Calculated properties

NiCoFe, film, in (001) orientation,, about 12 Å thick (on the ordered crystal's own axes), with Pd for the outermost Fe / PBE / density of states within about 0.2 eV of the Fermi energy: 1.065 states/eV per atom / spin polarization ratio near the Fermi energy: -71.29 % / maximum spin magnetic moment on a single atom: 2.759 μ_B
Fe2O3 in R-3c, no. 167, (0001) surface, 8.9 Å film / PBE (remark: doubtful) / density of states within about 0.2 eV of the Fermi energy: 0.854 states/eV per atom / spin polarization ratio near the Fermi energy: -77.75 %
hR3-CaSi2 / PBEsol / density of states within about 0.2 eV of the Fermi energy: 0.250 states/eV per atom / mean Fermi velocity ⟨vF⟩: 4.077 10⁵ m/s
Ga3Zr in I4/mmm, no. 139 / PBE / density of states within about 0.2 eV of the Fermi energy: 0.288 states/eV per atom / mean Fermi velocity ⟨vF⟩: 7.286 10⁵ m/s
Pb7La3 in Cmmm, no. 65, (100) surface, 9.5 Å film / PBE+rVV10L (remark: doubtful) / density of states within about 0.2 eV of the Fermi energy: 0.610 states/eV per atom
Ag3Pd in P-6m2, no. 187, (11-20) surface, 8.4 Å film / r2SCAN / density of states within about 0.2 eV of the Fermi energy: 0.443 states/eV per atom
NbTaN2, film, in (10-10) orientation,, about 10 Å thick / PW91 / density of states within about 0.2 eV of the Fermi energy: 0.412 states/eV per atom
GePbCSn in P3m1, no. 156 / PBEsol / density of states within about 0.2 eV of the Fermi energy: 0.256 states/eV per atom / mean Fermi velocity ⟨vF⟩: 3.854 10⁵ m/s
Cu, (001) surface, 5.5 Å film / PBEsol+D3(BJ) / density of states within about 0.2 eV of the Fermi energy: 0.279 states/eV per atom
InAg3 in C2/m, no. 12, (100) surface, 10.1 Å film / optB88-vdW (remark: doubtful) / density of states within about 0.2 eV of the Fermi energy: 0.287 states/eV per atom
Te in Pm-3m, no. 221, (001) surface, 19.2 Å film / r2SCAN / density of states within about 0.2 eV of the Fermi energy: 0.594 states/eV per atom
MoLiC2 in R-3m, no. 166, (11-20) surface, 7.7 Å film / LDA / density of states within about 0.2 eV of the Fermi energy: 0.300 states/eV per atom
TiHfGe2Si2 in F222, no. 22, (110) surface, 6.5 Å film / PBEsol / density of states within about 0.2 eV of the Fermi energy: 0.461 states/eV per atom
FeNaAs, film, in (100) orientation,, about 14 Å thick (on the ordered crystal's own axes) / LDA (remark: doubtful) / density of states within about 0.2 eV of the Fermi energy: 0.830 states/eV per atom
Ti3ZrN4 in C2/m, no. 12, (010) surface, 4.6 Å film / LDA / density of states within about 0.2 eV of the Fermi energy: 0.547 states/eV per atom
NbW in Cmmm, no. 65 / LDA / density of states within about 0.2 eV of the Fermi energy: 0.566 states/eV per atom / mean Fermi velocity ⟨vF⟩: 8.215 10⁵ m/s